DFT results

Within RPBE//r2SCAN+rVV10, the reaction Al* + 3 F* + 3 HCOOH(g) → Al vacancy + Al(HCOO)3(g) + 3 HF(g) at a top Al atom (originally bonded to 3 O and 3 F) on fluorinated α-Al<sub>2</sub>O<sub>3</sub> (0001) surface with an F coverage of 15.3 nm⁻² (periodic surface cell, 1.37 nm² in area) (remark: r2SCAN+rVV10 missed its lab check on which materials etch) is found to have an overall reaction energy per atom removed of 2.83 eV. The etch reaction ScF3(s) + 3 HI(g) → ScI3(g) + 3 HF(g) of bulk ScF3 [Pm-3m] was studied in r2SCAN+rVV10, where its overall reaction energy per atom removed equals 4.38 eV. The reaction La* + 3 Cl* + 2 pyridine(g) → La vacancy + LaCl3(py)2(g) (py = pyridine) at a top La atom (originally bonded to 8 Cl) on (10-10) LaCl<sub>3</sub> (periodic surface cell, 1.96 nm² in area) was studied in rev-vdW-DF2//r2SCAN+rVV10 (remark: not checked against measurements), where its overall reaction energy per atom removed equals 2.15 eV. Within ωB97M-V//r2SCAN+rVV10, the etch reaction LaF3(s) + Hacac(g) → LaF2(acac)(g) + HF(g) of bulk LaF3 [P-3c1] (remark: only r2SCAN+rVV10 has a lab check's verdict) is found to have an overall reaction energy per atom removed of 4.19 eV.